Relaxed structures from a DFT study of Mg at the Σ9 (114)[1-10] symmetric tilt grain boundary in fcc Cu

They can include metastable forms and reference structures, such as a clean host or a free molecule. Learned potentials proposed many of the starting structures, and made any amorphous part.

A periodic cell (Cu215Mg), relaxed in r2SCAN with the first 32 atoms held:
216
Lattice="10.1135 0 0 5.0567 10.727 0 0 0 22.9923" pbc="T T T"
Cu 5.689 7.987 0.037
Cu 8.217 7.987 0.037
Cu 10.745 7.987 0.037
Cu 13.273 7.987 0.037
Cu 3.16 4.641 0.603
Cu 5.689 4.641 0.603
Cu 8.217 4.641 0.603
Cu 10.745 4.641 0.603
Cu 0.632 0.581 1.017
Cu 3.16 0.581 1.017
Cu 5.689 0.581 1.017
Cu 8.217 0.581 1.017
Cu 4.425 6.601 1.585
Cu 6.953 6.601 1.585
Cu 9.481 6.601 1.585
Cu 12.009 6.601 1.585
Cu 0.632 1.237 21.408
Cu 3.16 1.237 21.408
Cu 5.689 1.237 21.408
Cu 8.217 1.237 21.408
Cu 4.425 5.945 21.976
Cu 6.953 5.945 21.976
Cu 9.481 5.945 21.976
Cu 12.009 5.945 21.976
Cu 6.953 10.004 22.389
Cu 9.481 10.004 22.389
Cu 12.009 10.004 22.389
Cu 14.538 10.004 22.389
Cu 1.896 2.623 22.955
Cu 4.425 2.623 22.955
Cu 6.953 2.623 22.955
Cu 9.481 2.623 22.955
Cu 4.425 9.213 2.01
Cu 6.954 9.213 2.01
Cu 9.482 9.212 2.011
Cu 12.01 9.212 2.011
Cu 3.163 2.747 2.142
Cu 5.691 2.746 2.143
Cu 8.218 2.746 2.142
Cu 10.747 2.746 2.143
Cu 3.162 5.035 3.022
Cu 5.69 5.033 3.021
Cu 8.218 5.035 3.022
Cu 10.747 5.035 3.022
Cu 1.898 0.838 3.157
Cu 4.426 0.837 3.158
Cu 6.954 0.837 3.158
Cu 9.481 0.837 3.157
Cu 5.689 7.471 3.568
Cu 8.217 7.472 3.571
Cu 10.745 7.472 3.572
Cu 13.274 7.472 3.57
Cu 1.899 3.264 4.217
Cu 4.427 3.262 4.218
Cu 6.954 3.262 4.218
Cu 9.482 3.263 4.217
Cu 5.691 9.764 4.296
Cu 8.221 9.764 4.301
Cu 10.748 9.764 4.304
Cu 13.275 9.764 4.301
Cu 4.431 5.74 5.031
Cu 6.954 5.74 5.032
Cu 9.483 5.741 5.031
Cu 12.014 5.741 5.031
Cu 3.164 1.412 5.246
Cu 5.692 1.41 5.247
Cu 8.22 1.412 5.246
Cu 10.749 1.414 5.242
Cu 4.43 8.051 5.734
Cu 6.955 8.051 5.734
Cu 9.486 8.051 5.742
Cu 12.013 8.051 5.742
Cu 3.166 3.963 6.235
Cu 5.693 3.963 6.237
Cu 8.22 3.963 6.235
Cu 10.75 3.966 6.231
Cu 6.954 10.363 6.44
Cu 9.485 10.359 6.449
Cu 12.015 10.359 6.449
Cu 14.546 10.363 6.44
Cu 3.174 6.332 7.165
Cu 5.695 6.339 7.179
Cu 8.216 6.332 7.165
Cu 10.752 6.331 7.168
Cu 1.897 2.12 7.263
Cu 4.431 2.114 7.266
Cu 6.959 2.114 7.266
Cu 9.492 2.12 7.263
Cu 5.697 8.634 7.905
Cu 8.211 8.63 7.898
Cu 10.753 8.62 7.928
Cu 13.296 8.629 7.898
Cu 4.434 4.534 8.327
Cu 6.958 4.534 8.327
Cu 9.487 4.529 8.322
Cu 12.018 4.529 8.322
Cu 3.148 0.353 8.447
Cu 8.242 0.352 8.447
Cu 0.639 0.346 8.463
Cu 5.696 0.342 8.455
Cu 3.167 2.625 9.347
Cu 8.222 2.625 9.347
Cu 5.695 2.615 9.351
Cu 10.751 2.637 9.354
Cu 9.454 6.862 9.411
Cu 12.054 6.861 9.412
Cu 4.444 6.883 9.47
Cu 6.95 6.884 9.47
Cu 6.949 9.498 9.903
Cu 9.444 9.525 9.864
Cu 12.062 9.525 9.864
Cu 14.558 9.498 9.903
Cu 3.176 4.789 10.468
Cu 5.698 4.777 10.473
Cu 8.219 4.789 10.468
Cu 10.754 4.836 10.47
Cu 0.637 0.738 10.895
Cu 3.153 0.731 10.889
Cu 5.695 0.698 10.892
Cu 8.235 0.731 10.889
Mg 10.753 8.09 11.418
Cu 4.433 2.732 11.531
Cu 6.957 2.731 11.531
Cu 1.902 2.763 11.527
Cu 9.488 2.762 11.527
Cu 5.696 8.097 11.456
Cu 8.188 8.095 11.453
Cu 13.317 8.094 11.452
Cu 9.447 6.038 12.141
Cu 12.061 6.038 12.14
Cu 4.445 6.07 12.107
Cu 6.95 6.07 12.107
Cu 6.95 10.143 12.512
Cu 14.549 10.142 12.512
Cu 9.461 10.179 12.539
Cu 12.039 10.18 12.54
Cu 3.179 4.097 13.104
Cu 5.695 4.111 13.09
Cu 8.211 4.098 13.104
Cu 10.752 4.112 13.103
Cu 3.156 1.523 13.521
Cu 5.693 1.522 13.52
Cu 8.231 1.523 13.521
Cu 10.75 1.514 13.51
Cu 4.439 7.974 13.648
Cu 6.952 7.974 13.648
Cu 9.46 7.976 13.672
Cu 12.045 7.976 13.673
Cu 4.431 5.686 14.531
Cu 6.959 5.686 14.531
Cu 9.486 5.683 14.546
Cu 12.018 5.683 14.546
Cu 5.694 9.892 14.66
Cu 8.21 9.893 14.666
Cu 10.75 9.882 14.65
Cu 13.291 9.893 14.667
Cu 1.902 3.255 15.092
Cu 4.434 3.255 15.093
Cu 6.956 3.255 15.092
Cu 9.488 3.255 15.092
Cu 5.694 7.461 15.731
Cu 8.213 7.458 15.741
Cu 10.751 7.459 15.732
Cu 13.289 7.457 15.742
Cu 1.898 0.964 15.812
Cu 4.428 0.96 15.806
Cu 6.956 0.959 15.806
Cu 9.487 0.964 15.812
Cu 3.168 4.988 16.555
Cu 5.694 4.99 16.551
Cu 8.22 4.988 16.554
Cu 10.751 4.987 16.558
Cu 9.483 9.315 16.744
Cu 12.013 9.315 16.744
Cu 4.43 9.318 16.752
Cu 6.953 9.318 16.752
Cu 3.164 2.677 17.255
Cu 5.692 2.677 17.255
Cu 8.22 2.677 17.255
Cu 10.749 2.678 17.256
Cu 4.43 6.766 17.758
Cu 6.953 6.766 17.758
Cu 9.484 6.767 17.753
Cu 12.013 6.767 17.753
Cu 5.689 0.365 17.95
Cu 0.632 0.368 17.956
Cu 3.162 0.366 17.953
Cu 8.216 0.366 17.953
Cu 4.427 4.394 18.695
Cu 6.955 4.394 18.696
Cu 9.483 4.394 18.697
Cu 12.013 4.394 18.697
Cu 5.689 8.623 18.773
Cu 8.218 8.623 18.77
Cu 10.745 8.623 18.769
Cu 13.273 8.623 18.77
Cu 1.897 2.101 19.421
Cu 4.425 2.1 19.42
Cu 6.953 2.1 19.419
Cu 9.481 2.101 19.42
Cu 3.161 6.195 19.839
Cu 5.689 6.194 19.841
Cu 8.218 6.196 19.838
Cu 10.746 6.196 19.837
Cu 6.953 10.396 19.968
Cu 9.481 10.396 19.967
Cu 12.008 10.396 19.967
Cu 14.536 10.396 19.968
Cu 4.423 8.109 20.848
Cu 6.952 8.109 20.849
Cu 9.48 8.109 20.848
Cu 12.008 8.109 20.848
Cu 3.162 3.846 20.983
Cu 5.69 3.845 20.983
Cu 8.218 3.846 20.983
Cu 10.747 3.847 20.983

A periodic cell (Cu215Mg), relaxed in r2SCAN with the first 32 atoms held:
216
Lattice="10.1135 0 0 5.0567 10.727 0 0 0 22.9923" pbc="T T T"
Cu 5.689 7.987 0.037
Cu 8.217 7.987 0.037
Cu 10.745 7.987 0.037
Cu 13.273 7.987 0.037
Cu 3.16 4.641 0.603
Cu 5.689 4.641 0.603
Cu 8.217 4.641 0.603
Cu 10.745 4.641 0.603
Cu 0.632 0.581 1.017
Cu 3.16 0.581 1.017
Cu 5.689 0.581 1.017
Cu 8.217 0.581 1.017
Cu 4.425 6.601 1.585
Cu 6.953 6.601 1.585
Cu 9.481 6.601 1.585
Cu 12.009 6.601 1.585
Cu 0.632 1.237 21.408
Cu 3.16 1.237 21.408
Cu 5.689 1.237 21.408
Cu 8.217 1.237 21.408
Cu 4.425 5.945 21.976
Cu 6.953 5.945 21.976
Cu 9.481 5.945 21.976
Cu 12.009 5.945 21.976
Cu 6.953 10.004 22.389
Cu 9.481 10.004 22.389
Cu 12.009 10.004 22.389
Cu 14.538 10.004 22.389
Cu 1.896 2.623 22.955
Cu 4.425 2.623 22.955
Cu 6.953 2.623 22.955
Cu 9.481 2.623 22.955
Cu 4.424 9.212 2.011
Cu 6.953 9.213 2.01
Cu 9.482 9.212 2.011
Cu 12.01 9.212 2.014
Cu 3.163 2.747 2.139
Cu 5.694 2.745 2.137
Cu 8.215 2.745 2.137
Cu 10.746 2.747 2.139
Cu 3.159 5.035 3.028
Cu 5.69 5.035 3.02
Cu 8.218 5.035 3.019
Cu 10.749 5.035 3.028
Cu 1.897 0.84 3.156
Cu 4.427 0.837 3.158
Cu 6.954 0.838 3.161
Cu 9.48 0.838 3.158
Cu 5.689 7.472 3.568
Cu 8.216 7.472 3.568
Cu 10.746 7.47 3.575
Cu 13.273 7.47 3.575
Cu 1.898 3.255 4.211
Cu 4.435 3.255 4.203
Cu 6.954 3.261 4.215
Cu 9.473 3.255 4.203
Cu 5.693 9.767 4.298
Cu 8.217 9.767 4.298
Cu 10.747 9.767 4.304
Cu 13.276 9.767 4.304
Cu 4.437 5.74 5.031
Cu 6.956 5.733 5.031
Cu 9.476 5.74 5.031
Cu 12.013 5.734 5.056
Cu 3.166 1.409 5.247
Cu 10.746 1.41 5.247
Cu 5.692 1.415 5.253
Cu 8.22 1.415 5.254
Cu 6.956 8.041 5.738
Cu 4.439 8.06 5.73
Cu 9.474 8.06 5.73
Cu 12.014 8.058 5.739
Cu 3.187 3.942 6.209
Cu 10.728 3.943 6.208
Cu 5.698 3.953 6.238
Cu 8.216 3.953 6.238
Cu 6.957 10.345 6.445
Cu 9.486 10.361 6.451
Cu 12.014 10.366 6.453
Cu 14.542 10.361 6.451
Cu 5.706 6.324 7.179
Cu 8.211 6.324 7.179
Cu 3.205 6.368 7.153
Cu 10.712 6.368 7.154
Cu 1.902 2.076 7.273
Cu 4.427 2.106 7.284
Cu 6.959 2.106 7.283
Cu 9.491 2.107 7.284
Cu 5.694 8.608 7.914
Cu 8.228 8.608 7.914
Cu 10.756 8.635 7.916
Cu 13.279 8.634 7.916
Cu 4.472 4.521 8.344
Cu 6.959 4.522 8.345
Cu 9.446 4.522 8.344
Mg 12.016 4.554 8.366
Cu 0.64 0.307 8.47
Cu 3.166 0.306 8.47
Cu 5.693 0.33 8.474
Cu 8.226 0.33 8.474
Cu 3.201 2.566 9.384
Cu 5.705 2.607 9.374
Cu 8.211 2.607 9.374
Cu 10.716 2.567 9.384
Cu 4.419 6.854 9.491
Cu 6.961 6.866 9.491
Cu 9.503 6.854 9.491
Cu 12.017 6.95 9.532
Cu 6.961 9.464 9.905
Cu 9.491 9.471 9.909
Cu 12.018 9.496 9.921
Cu 14.544 9.471 9.909
Cu 5.706 4.764 10.506
Cu 8.217 4.764 10.506
Cu 3.207 4.733 10.559
Cu 10.715 4.735 10.558
Cu 0.643 0.682 10.907
Cu 3.161 0.681 10.907
Cu 5.691 0.701 10.901
Cu 8.226 0.701 10.901
Cu 1.902 2.71 11.546
Cu 5.696 8.111 11.474
Cu 8.224 8.112 11.474
Cu 10.75 8.122 11.488
Cu 13.284 8.121 11.488
Cu 4.435 2.697 11.572
Cu 6.958 2.709 11.564
Cu 9.483 2.698 11.572
Cu 4.442 6.101 12.118
Cu 6.961 6.092 12.108
Cu 9.48 6.101 12.118
Cu 12.018 6.092 12.1
Cu 6.957 10.139 12.541
Cu 9.486 10.148 12.539
Cu 14.541 10.148 12.539
Cu 12.014 10.152 12.537
Cu 3.165 4.119 13.094
Cu 5.694 4.126 13.087
Cu 8.224 4.126 13.086
Cu 10.753 4.119 13.094
Cu 3.163 1.508 13.533
Cu 5.694 1.51 13.537
Cu 8.221 1.51 13.536
Cu 10.752 1.508 13.533
Cu 4.433 7.984 13.662
Cu 6.96 7.976 13.658
Cu 9.486 7.984 13.662
Cu 12.017 7.979 13.659
Cu 4.43 5.69 14.532
Cu 6.959 5.689 14.531
Cu 9.488 5.69 14.532
Cu 12.016 5.69 14.528
Cu 5.694 9.889 14.676
Cu 8.221 9.889 14.676
Cu 10.751 9.89 14.675
Cu 13.278 9.89 14.675
Cu 1.902 3.258 15.086
Cu 4.431 3.257 15.083
Cu 6.959 3.259 15.081
Cu 9.486 3.257 15.083
Cu 5.695 7.461 15.734
Cu 8.222 7.462 15.734
Cu 10.751 7.462 15.733
Cu 13.279 7.462 15.733
Cu 1.899 0.965 15.817
Cu 4.427 0.965 15.816
Cu 6.956 0.966 15.817
Cu 9.485 0.965 15.816
Cu 3.164 4.991 16.547
Cu 5.693 4.99 16.547
Cu 8.222 4.99 16.547
Cu 10.751 4.991 16.547
Cu 4.427 9.316 16.757
Cu 6.956 9.315 16.758
Cu 9.484 9.316 16.757
Cu 12.012 9.316 16.757
Cu 3.163 2.681 17.253
Cu 5.692 2.681 17.253
Cu 8.22 2.681 17.252
Cu 10.748 2.681 17.253
Cu 4.427 6.767 17.753
Cu 6.956 6.767 17.753
Cu 9.484 6.767 17.753
Cu 12.012 6.768 17.753
Cu 0.632 0.37 17.956
Cu 3.161 0.37 17.956
Cu 5.689 0.37 17.956
Cu 8.218 0.37 17.956
Cu 4.426 4.396 18.692
Cu 6.955 4.396 18.691
Cu 9.484 4.396 18.692
Cu 12.012 4.396 18.692
Cu 5.688 8.621 18.776
Cu 8.217 8.621 18.776
Cu 10.745 8.621 18.775
Cu 13.274 8.621 18.775
Cu 1.896 2.103 19.42
Cu 4.425 2.103 19.42
Cu 6.953 2.103 19.42
Cu 9.481 2.103 19.42
Cu 3.161 6.196 19.838
Cu 5.689 6.195 19.838
Cu 8.217 6.195 19.838
Cu 10.746 6.196 19.838
Cu 6.952 10.396 19.969
Cu 9.48 10.396 19.969
Cu 12.009 10.396 19.969
Cu 14.537 10.396 19.969
Cu 6.952 8.108 20.85
Cu 12.008 8.108 20.85
Cu 4.423 8.108 20.85
Cu 9.48 8.108 20.85
Cu 3.162 3.847 20.982
Cu 5.69 3.847 20.982
Cu 8.218 3.847 20.981
Cu 10.747 3.847 20.982

A periodic cell (Cu215Mg), relaxed in r2SCAN with the first 32 atoms held:
216
Lattice="10.1135 0 0 5.0567 10.727 0 0 0 22.9923" pbc="T T T"
Cu 5.689 7.987 0.037
Cu 8.217 7.987 0.037
Cu 10.745 7.987 0.037
Cu 13.273 7.987 0.037
Cu 3.16 4.641 0.603
Cu 5.689 4.641 0.603
Cu 8.217 4.641 0.603
Cu 10.745 4.641 0.603
Cu 0.632 0.581 1.017
Cu 3.16 0.581 1.017
Cu 5.689 0.581 1.017
Cu 8.217 0.581 1.017
Cu 4.425 6.601 1.585
Cu 6.953 6.601 1.585
Cu 9.481 6.601 1.585
Cu 12.009 6.601 1.585
Cu 0.632 1.237 21.408
Cu 3.16 1.237 21.408
Cu 5.689 1.237 21.408
Cu 8.217 1.237 21.408
Cu 4.425 5.945 21.976
Cu 6.953 5.945 21.976
Cu 9.481 5.945 21.976
Cu 12.009 5.945 21.976
Cu 6.953 10.004 22.389
Cu 9.481 10.004 22.389
Cu 12.009 10.004 22.389
Cu 14.538 10.004 22.389
Cu 1.896 2.623 22.955
Cu 4.425 2.623 22.955
Cu 6.953 2.623 22.955
Cu 9.481 2.623 22.955
Cu 4.425 9.213 2.01
Cu 6.953 9.213 2.008
Cu 9.482 9.213 2.011
Cu 12.01 9.214 2.013
Cu 3.164 2.748 2.143
Cu 5.692 2.748 2.144
Cu 8.218 2.748 2.144
Cu 10.745 2.748 2.143
Cu 3.163 5.036 3.023
Cu 5.692 5.036 3.025
Cu 8.217 5.035 3.025
Cu 10.745 5.036 3.023
Cu 1.897 0.84 3.154
Cu 4.428 0.838 3.158
Cu 6.954 0.838 3.16
Cu 9.48 0.838 3.158
Cu 5.691 7.471 3.567
Cu 8.215 7.471 3.568
Cu 10.745 7.474 3.569
Cu 13.274 7.474 3.569
Cu 1.898 3.266 4.215
Cu 4.429 3.264 4.22
Cu 6.955 3.264 4.223
Cu 9.481 3.264 4.22
Cu 5.692 9.766 4.295
Cu 8.217 9.766 4.295
Cu 10.749 9.767 4.307
Cu 13.274 9.767 4.307
Cu 4.429 5.74 5.036
Cu 6.957 5.743 5.04
Cu 9.484 5.74 5.036
Cu 12.013 5.744 5.03
Cu 3.163 1.416 5.239
Cu 10.75 1.416 5.239
Cu 5.694 1.411 5.25
Cu 8.219 1.411 5.25
Cu 4.439 8.051 5.724
Cu 6.957 8.055 5.738
Cu 9.475 8.051 5.724
Cu 12.013 8.052 5.734
Cu 3.162 3.965 6.233
Cu 5.694 3.966 6.243
Cu 8.222 3.966 6.243
Cu 10.753 3.965 6.234
Cu 6.957 10.367 6.444
Cu 9.474 10.366 6.44
Cu 14.554 10.366 6.44
Cu 12.014 10.361 6.471
Cu 3.163 6.33 7.174
Cu 5.692 6.344 7.183
Cu 8.226 6.345 7.183
Cu 10.754 6.33 7.174
Cu 1.902 2.108 7.264
Cu 4.42 2.122 7.261
Cu 6.959 2.113 7.271
Cu 9.498 2.122 7.261
Cu 5.709 8.637 7.912
Cu 8.213 8.638 7.912
Cu 10.717 8.626 7.867
Cu 13.318 8.625 7.868
Cu 4.429 4.541 8.327
Cu 6.96 4.544 8.324
Cu 9.491 4.541 8.328
Cu 12.017 4.515 8.322
Cu 0.649 0.337 8.473
Cu 3.157 0.337 8.473
Cu 5.657 0.358 8.459
Cu 8.262 0.358 8.459
Cu 3.168 2.622 9.349
Cu 5.695 2.635 9.345
Cu 8.223 2.635 9.345
Cu 10.75 2.622 9.349
Cu 12.018 6.818 9.461
Cu 4.422 6.902 9.475
Cu 6.961 6.892 9.471
Cu 9.5 6.902 9.475
Cu 4.473 9.489 9.927
Cu 6.961 9.491 9.931
Cu 9.449 9.491 9.928
Mg 12.017 9.454 9.925
Cu 3.172 4.793 10.471
Cu 5.699 4.807 10.461
Cu 8.223 4.807 10.461
Cu 10.751 4.793 10.47
Cu 0.642 0.741 10.909
Cu 3.16 0.742 10.909
Cu 5.671 0.77 10.919
Cu 8.246 0.769 10.919
Cu 1.902 2.765 11.53
Cu 4.423 2.784 11.527
Cu 6.959 2.773 11.526
Cu 9.495 2.784 11.527
Cu 10.723 8.035 11.509
Cu 13.312 8.035 11.509
Cu 5.704 8.066 11.468
Cu 8.217 8.066 11.468
Cu 4.447 6.041 12.128
Cu 9.477 6.041 12.127
Cu 12.018 6.05 12.121
Cu 6.962 6.055 12.121
Cu 6.957 10.125 12.506
Cu 9.492 10.117 12.499
Cu 14.535 10.116 12.499
Cu 12.013 10.163 12.542
Cu 3.165 4.11 13.111
Cu 5.697 4.106 13.111
Cu 8.222 4.106 13.11
Cu 10.754 4.11 13.111
Cu 3.165 1.506 13.505
Cu 5.69 1.515 13.513
Cu 8.224 1.515 13.513
Cu 10.749 1.506 13.504
Cu 4.444 7.963 13.664
Cu 6.96 7.967 13.654
Cu 9.477 7.964 13.663
Cu 12.017 7.974 13.654
Cu 4.431 5.681 14.547
Cu 6.96 5.682 14.544
Cu 9.488 5.681 14.546
Cu 12.016 5.686 14.544
Cu 5.695 9.89 14.651
Cu 8.221 9.89 14.651
Cu 10.744 9.884 14.661
Cu 13.285 9.884 14.661
Cu 1.903 3.25 15.093
Cu 4.43 3.249 15.093
Cu 9.488 3.249 15.093
Cu 6.959 3.25 15.095
Cu 5.697 7.459 15.737
Cu 8.22 7.459 15.737
Cu 10.751 7.461 15.732
Cu 13.28 7.46 15.732
Cu 1.899 0.958 15.806
Cu 4.426 0.957 15.807
Cu 6.956 0.956 15.805
Cu 9.486 0.957 15.807
Cu 3.165 4.985 16.557
Cu 5.694 4.984 16.557
Cu 8.223 4.984 16.557
Cu 10.751 4.985 16.557
Cu 4.43 9.316 16.747
Cu 6.956 9.318 16.745
Cu 9.481 9.315 16.747
Cu 12.012 9.315 16.746
Cu 3.163 2.674 17.255
Cu 5.692 2.673 17.255
Cu 8.22 2.673 17.255
Cu 10.748 2.674 17.255
Cu 4.427 6.766 17.753
Cu 6.956 6.765 17.756
Cu 9.485 6.766 17.753
Cu 12.013 6.767 17.752
Cu 0.632 0.365 17.953
Cu 3.161 0.365 17.953
Cu 5.689 0.364 17.952
Cu 8.217 0.364 17.952
Cu 4.427 4.392 18.698
Cu 6.956 4.392 18.697
Cu 9.484 4.392 18.697
Cu 12.012 4.393 18.697
Cu 5.689 8.622 18.77
Cu 8.217 8.622 18.77
Cu 10.745 8.622 18.77
Cu 13.274 8.622 18.77
Cu 1.896 2.1 19.42
Cu 4.425 2.099 19.42
Cu 6.953 2.099 19.42
Cu 9.481 2.099 19.42
Cu 3.161 6.195 19.838
Cu 5.689 6.195 19.838
Cu 8.218 6.195 19.838
Cu 10.746 6.195 19.838
Cu 6.952 10.395 19.968
Cu 9.48 10.395 19.968
Cu 12.008 10.395 19.968
Cu 14.537 10.395 19.968
Cu 4.423 8.108 20.848
Cu 6.952 8.108 20.848
Cu 9.481 8.108 20.848
Cu 12.008 8.108 20.848
Cu 3.162 3.846 20.983
Cu 5.69 3.846 20.983
Cu 8.218 3.846 20.983
Cu 10.747 3.846 20.983

A slab (Cu215Mg), relaxed in r2SCAN with the first 32 atoms held:
216
Lattice="10.1135 0 0 5.0567 10.727 0 0 0 35.8" pbc="T T F"
Cu 0.633 1.252 16.306
Cu 3.161 1.252 16.306
Cu 5.69 1.252 16.306
Cu 8.218 1.252 16.306
Cu 4.426 5.955 16.878
Cu 6.954 5.955 16.878
Cu 9.482 5.955 16.878
Cu 12.01 5.955 16.878
Cu 6.954 10.02 17.302
Cu 9.482 10.02 17.302
Cu 12.01 10.02 17.302
Cu 14.539 10.02 17.302
Cu 1.897 2.639 17.849
Cu 4.426 2.639 17.849
Cu 6.954 2.639 17.849
Cu 9.482 2.639 17.849
Cu 5.69 8.003 17.95
Cu 8.218 8.003 17.95
Cu 10.746 8.003 17.95
Cu 13.274 8.003 17.95
Cu 3.161 4.656 18.496
Cu 5.69 4.656 18.496
Cu 8.218 4.656 18.496
Cu 10.746 4.656 18.496
Cu 0.633 0.592 18.92
Cu 3.161 0.592 18.92
Cu 5.69 0.592 18.92
Cu 8.218 0.592 18.92
Cu 4.426 6.616 19.492
Cu 6.954 6.616 19.492
Cu 9.482 6.616 19.492
Cu 12.01 6.616 19.492
Cu 5.681 8.278 6.501
Cu 8.21 8.277 6.501
Cu 10.739 8.277 6.501
Cu 13.267 8.277 6.501
Cu 4.418 6.105 6.95
Cu 6.946 6.104 6.95
Cu 9.475 6.104 6.95
Cu 12.003 6.105 6.95
Cu 6.946 10.294 7.476
Cu 9.474 10.294 7.476
Cu 12.002 10.294 7.476
Cu 14.531 10.294 7.476
Cu 3.153 4.06 7.905
Cu 5.681 4.06 7.905
Cu 8.21 4.06 7.904
Cu 10.738 4.06 7.904
Cu 4.417 8.009 8.541
Cu 6.945 8.009 8.541
Cu 9.474 8.009 8.541
Cu 12.002 8.009 8.541
Cu 3.152 1.515 8.581
Cu 5.681 1.515 8.581
Cu 8.209 1.515 8.58
Cu 10.737 1.515 8.581
Cu 4.416 5.664 9.337
Cu 6.944 5.663 9.337
Cu 9.473 5.663 9.337
Cu 12.001 5.663 9.338
Cu 5.683 9.897 9.59
Cu 8.211 9.897 9.59
Cu 10.74 9.897 9.59
Cu 13.268 9.897 9.59
Cu 1.889 3.264 9.946
Cu 4.417 3.264 9.946
Cu 6.946 3.264 9.946
Cu 9.474 3.264 9.946
Cu 5.682 7.437 10.586
Cu 8.21 7.437 10.586
Cu 10.739 7.437 10.586
Cu 13.267 7.437 10.586
Cu 1.893 0.964 10.776
Cu 4.421 0.964 10.775
Cu 6.95 0.964 10.775
Cu 9.478 0.964 10.775
Cu 3.155 5.005 11.399
Cu 5.683 5.005 11.399
Cu 8.211 5.005 11.399
Cu 10.74 5.005 11.399
Cu 4.422 9.294 11.661
Cu 6.951 9.294 11.661
Cu 9.479 9.294 11.661
Cu 12.007 9.293 11.661
Cu 3.16 2.7 12.144
Cu 5.688 2.7 12.144
Cu 8.217 2.7 12.144
Cu 10.745 2.7 12.144
Cu 4.423 6.779 12.632
Cu 6.951 6.779 12.632
Cu 9.48 6.779 12.632
Cu 12.008 6.779 12.632
Cu 0.633 0.368 12.876
Cu 3.162 0.368 12.876
Cu 5.69 0.368 12.876
Cu 8.219 0.368 12.876
Cu 4.426 4.416 13.568
Cu 6.954 4.416 13.567
Cu 9.482 4.416 13.568
Cu 12.011 4.416 13.567
Cu 5.69 8.623 13.688
Cu 8.219 8.622 13.688
Cu 10.747 8.622 13.688
Cu 13.275 8.622 13.688
Cu 1.899 2.119 14.314
Cu 4.427 2.12 14.314
Cu 6.956 2.12 14.314
Cu 9.484 2.12 14.314
Cu 3.162 6.21 14.732
Cu 5.69 6.211 14.732
Cu 8.219 6.211 14.732
Cu 10.747 6.211 14.731
Cu 6.956 10.402 14.882
Cu 9.485 10.402 14.883
Cu 12.013 10.402 14.882
Cu 14.541 10.402 14.882
Cu 4.426 8.118 15.766
Cu 6.954 8.118 15.766
Cu 9.482 8.118 15.766
Cu 12.011 8.118 15.766
Cu 3.16 3.863 15.871
Cu 5.689 3.863 15.871
Cu 8.217 3.863 15.871
Cu 10.745 3.863 15.871
Cu 4.423 9.228 19.929
Cu 6.953 9.229 19.928
Cu 9.482 9.228 19.929
Cu 12.01 9.228 19.93
Cu 3.162 2.754 20.031
Cu 5.691 2.755 20.032
Cu 8.217 2.755 20.032
Cu 10.746 2.754 20.031
Cu 3.166 5.038 20.914
Cu 5.694 5.04 20.915
Cu 8.218 5.04 20.915
Cu 10.747 5.038 20.914
Cu 1.898 0.847 21.069
Cu 4.428 0.848 21.068
Cu 6.954 0.848 21.068
Cu 9.481 0.848 21.068
Cu 5.693 7.486 21.481
Cu 8.219 7.486 21.48
Cu 10.748 7.486 21.485
Cu 13.277 7.486 21.485
Cu 1.898 3.255 22.105
Cu 4.431 3.257 22.107
Cu 6.954 3.26 22.11
Cu 9.478 3.257 22.107
Cu 5.688 9.782 22.232
Cu 8.22 9.782 22.232
Cu 10.749 9.784 22.239
Cu 13.272 9.783 22.239
Cu 4.432 5.733 22.918
Cu 6.955 5.732 22.926
Cu 9.477 5.733 22.917
Cu 12.011 5.732 22.913
Cu 3.163 1.416 23.169
Cu 5.691 1.416 23.173
Cu 8.212 1.415 23.173
Cu 10.739 1.416 23.169
Cu 6.953 8.065 23.65
Cu 4.427 8.067 23.651
Cu 9.479 8.067 23.651
Cu 12.01 8.068 23.658
Cu 3.165 3.928 24.123
Cu 5.689 3.93 24.142
Cu 8.212 3.93 24.142
Cu 10.737 3.928 24.122
Cu 6.947 10.372 24.394
Cu 9.481 10.371 24.411
Cu 12.004 10.368 24.427
Cu 14.527 10.37 24.411
Cu 3.162 6.323 25.002
Cu 5.684 6.337 25.028
Cu 8.216 6.337 25.028
Cu 10.738 6.322 25.001
Cu 1.889 2.081 25.206
Cu 4.422 2.077 25.219
Cu 6.946 2.068 25.228
Cu 9.47 2.077 25.219
Cu 5.685 8.639 25.844
Cu 8.206 8.639 25.844
Cu 10.739 8.626 25.861
Cu 13.265 8.626 25.861
Cu 4.415 4.548 26.206
Cu 6.947 4.548 26.209
Cu 9.478 4.547 26.206
Cu 12.003 4.493 26.177
Cu 0.629 0.321 26.453
Cu 3.144 0.321 26.453
Cu 5.689 0.289 26.498
Cu 8.198 0.289 26.498
Cu 12.001 6.771 27.138
Cu 4.4 6.912 27.237
Cu 6.944 6.898 27.218
Cu 9.489 6.911 27.237
Cu 3.156 2.653 27.262
Cu 5.68 2.662 27.259
Cu 8.209 2.662 27.259
Cu 10.733 2.653 27.262
Cu 6.944 9.44 27.894
Cu 4.48 9.461 27.892
Cu 9.408 9.46 27.892
Cu 3.15 4.939 28.318
Cu 10.74 4.938 28.318
Cu 5.679 4.957 28.317
Cu 8.211 4.957 28.316
Mg 12 9.162 28.278
Cu 0.631 0.767 28.856
Cu 3.145 0.767 28.856
Cu 5.659 0.795 28.874
Cu 8.231 0.795 28.875
Cu 1.888 2.937 29.302
Cu 4.413 2.956 29.303
Cu 6.945 2.952 29.299
Cu 9.477 2.955 29.303
